Simulation summary

| Crystal | Symmetry | Case | Method | Remark | Result |
|---|---|---|---|---|---|
| Al4CN3Ti8 | P2/m, No. 10 | - | DFT-LDA | doubtful: the average over energy may be far from the value at the Fermi level itself, and can even change the other way | density of states within about 0.4 eV of the Fermi level 0.448 states/eV per atom |
| Ag3Cu3Sn2 | Pm, No. 6 | -1.6% uniaxial strain along [001] | PBEsol+D3 | - | density of states within about 0.4 eV of the Fermi level 0.263 states/eV per atom |
| As2Ga3Sb | P2/m, No. 10 | on the lattice of In3As2Sb | r2SCAN+D3(BJ) | - | density of states within about 0.4 eV of the Fermi level 0.448 states/eV per atom |
| HfMo2N3 | C2/m | +1.6% uniaxial strain along [010] | DFT (PBEsol) | - | density of states within about 0.4 eV of the Fermi level 0.359 states/eV per atom |
| O8VWZr2 | Cmmm, No. 65 | - | optB88-vdW | - | density of states within about 0.4 eV of the Fermi level 0.468 states/eV per atom; spin polarisation near the Fermi level 51.49 %; largest spin moment on one atom 2.243 μB |
| Ta2TiMoS8 | Pmm2 | -0.5% biaxial strain in the (010) plane | optB88-vdW | - | density of states within about 0.4 eV of the Fermi level 0.619 states/eV per atom; energy relative to the unstrained cell 0.614 meV/atom; mean in-plane stress, positive in tension -1.259 GPa |
| Mn2Al2PbSi | P4mm | spins alternating (110) planes | DFT-LDA | - | density of states within about 0.4 eV of the Fermi level 0.793 states/eV per atom; largest spin moment on one atom 1.091 μB; energy relative to the ferromagnetic start 12.12 meV per Mn atom |
| ordered Hf0.125Ti0.875Si0.875Ge0.125 | Pm, No. 6 | at 1.5 GPa | MS2 | - | density of states within about 0.4 eV of the Fermi level 0.360 states/eV per atom |
| NbTi3O8 | C222 | - | DFT (PBEsol) | doubtful | density of states within about 0.4 eV of the Fermi level 0.355 states/eV per atom; spin polarisation near the Fermi level 6.15 % |
| InSe4Ta4Te4 | F-43m, No. 216 | - | WC | doubtful: the average over energy may be far from the value at the Fermi level itself, and can even change the other way | density of states within about 0.4 eV of the Fermi level 0.604 states/eV per atom |
| ordered CoGe0.25Si0.75 | P2_1, No. 4 | +2.4% uniaxial strain along [010] | DFT (PBEsol) | - | density of states within about 0.4 eV of the Fermi level 0.558 states/eV per atom; energy relative to the unstrained cell 4.167 meV/atom; uniaxial stress, positive in tension 4.991 GPa |
| CoLi2Mn2O8 | C2/m, No. 12 | +1% biaxial strain in the (001) plane | DFT (PBEsol) | doubtful | density of states within about 0.4 eV of the Fermi level 0.373 states/eV per atom; spin polarisation near the Fermi level 71.49 %; largest spin moment on one atom 2.269 μB; energy relative to the unstrained cell 1.360 meV/atom; mean in-plane stress, positive in tension 2.470 GPa |